Calculated properties

r2SCAN+rVV10 gives Sn2SeBr2 (P-3m1) a density ρ of 5.10 g/cm³ and a crystal binding energy relative to isolated atoms of 3.15 eV atom⁻¹.
a calculation of effective masses (r2SCAN on HSE06+D3's structure, without spin-orbit coupling) gives La2CBr2 (R-3m) a hole effective mass in the heaviest direction of 18.58 m₀, a splitting between the top two valence bands at the VBM of 0.28 eV, a closest approach in energy of the next band to the lowest conduction band in the vicinity of the CBM of 2.05 eV and a minimum energy spacing between the highest and second-highest valence bands near the band edge of 0.17 eV.